[HSE06-D3(BJ)//r²SCAN+rVV10] OH-terminated amorphous HfO2 (6.7 OH nm⁻²), reaction Hf(NMe2)4 → HfC8H24N4(H)* (in which the surface's O-H bond parts, with what it took from the surface in brackets; Hf(NMe2)4 = tetrakis(dimethylamido)hafnium) at a full inhibitor layer of isopropanol (bound by iPrOH + OH* → C3H7O* + H2O; 5.0 per nm²), less one molecule per cell,, in-plane cell area 1.19 nm² (remark: not checked against measurements; one patch of a glass that a learned potential made): transition-state energy referenced to the reactants at infinite separation = 0.35 eV, ΔE‡ (from the adsorbed state) = 1.10 eV, energy of the adsorbed products relative to the separated reactants = 0.23 eV
[transition-state theory on optB88-vdW//r²SCAN+rVV10] TiN(100) (clean surface), reaction [C6H6N]* + CCTBA → [C6H6N]Co2(CO)5(C6H10)* + CO (CCTBA = dicobalt hexacarbonyl tert-butylacetylene) at a full inhibitor layer of aniline (bound by aniline → C6H6N* + ½ H2; 4.5 per nm²), less one molecule per cell,, supercell area 1.78 nm², p_gas = 10 Pa (remark: not checked against measurements; from a constrained structure, not a true saddle; with estimated vibrations): Arrhenius parameter Ea for the rate constant from the adsorbed state at 250 °C = 2.75 eV, common logarithm of the forward reaction rate coefficient (per second, from the adsorbed state) at 250 °C = -13.6, log10 of the reaction probability per surface collision at 250 °C = -23.2
[RPBE//r²SCAN+rVV10] bare TaN(100) (cubic, distorted), reaction pyridine → C5H4N* + H* (by C-H scission, on the surface's metal atoms), in-plane cell area 1.54 nm² (remark: r2SCAN+rVV10 missed its lab check on barriers; a structure isn't fully relaxed; its electronic state is in doubt; the ideal slab's distortion is peculiar to this cell): ΔE‡ (from the adsorbed state) = 0.73 eV, transition-state energy referenced to the reactants at infinite separation = 0.15 eV
[optB88-vdW//r²SCAN+rVV10] pristine Cu(111), reaction Ru(chd)(CO)3 → Ru(chd)(CO)2* + CO* (Ru(chd)(CO)3 = tricarbonyl(1,3-cyclohexadiene)ruthenium) at a full inhibitor layer of acetylacetone (enol) (bound by Hacac → C5H7O2* + ½ H2; 2.7 per nm²), in-plane cell area 1.48 nm² (remark: not checked against measurements; the inhibitors move aside, over an unknown barrier): energy of the adsorbed products relative to the separated reactants = -0.82 eV
[r²SCAN+rVV10] bare W(110), reaction MoCl5 → MoCl4* + Cl* at a full inhibitor layer of imidazole (bound by imidazole → C3H3N2* + ½ H2; 6.1 per nm²), 1.48 nm² cell (remark: not checked against measurements; the inhibitors move aside, over an unknown barrier): transition-state energy referenced to the reactants at infinite separation = -2.17 eV, inhibitor-induced shift in transition-state energy (inhibited minus uninhibited surface, each at its best site) = 4.59 eV
[r²SCAN+rVV10] amorphous MoO3 with 4.1 OH per nm² (a model of molybdenum's native oxide), reaction Ru(EtCp)2 → C14H17Ru* + H* (by C-H scission; Ru(EtCp)2 = bis(ethylcyclopentadienyl)ruthenium) at a full inhibitor layer of butanethiol (bound by BuSH + OH* → C4H9S* + H2O; 4.1 per nm²), 1.46 nm² cell (remark: not checked against measurements; a higher saddle may lie on the way; a surface atom is drawn up, over an unknown barrier; from a constrained structure, not a true saddle; its electronic state is in doubt; one patch of a glass that a learned potential made): transition-state energy referenced to the reactants at infinite separation = 1.28 eV, ΔE‡ (from the adsorbed state) = 2.19 eV, inhibitor-induced shift in transition-state energy (inhibited minus uninhibited surface, each at its best site) = 1.22 eV
[r²SCAN+rVV10] OH-terminated amorphous SiO2 (4.1 OH nm⁻²), bis(N,N'-diisopropylacetamidinato)manganese adsorbed, in-plane cell area 1.45 nm² (remark: one patch of a glass that a learned potential made; the slab has a lower form): minimum Mn(molecule)–O(surface) distance = 2.21 Å, minimum N(molecule)–H(surface) distance = 1.55 Å, adsorption-induced elongation of the molecule's longest-stretched Mn-N bond = 10 %, Bader net charge of the adsorbate = 0.22 e
[transition-state theory on optB88-vdW//r²SCAN+rVV10] OH-terminated amorphous Al2O3 (7.2 OH nm⁻²), (cyclopentadienyl)indium adsorbed on a full inhibitor layer of (dimethylamino)trimethylsilane (bound by SiMe3(NMe2) + H* → SiC3H9* + C2H7N; 2.7 per nm²), supercell area 1.11 nm², p_gas = 10 Pa (remark: not checked against measurements; one patch of a glass that a learned potential made; the slab has a lower form; with estimated vibrations): log10 θeq of the intact molecule at 250 °C, neglecting reactions = -5.9